First-principles data

## Si¹⁺–O–Si⁴⁺ pathway for silicon migration (across 28, Si–O–Si angle of 150°) in model A of the interface between (110) silicon and SiO2
HSE06 results
formation energy (reference: atom in c-Si): 2.24 eV
energy difference for the hop (final minus initial): 1.07 eV
E_mig: 2.49 eV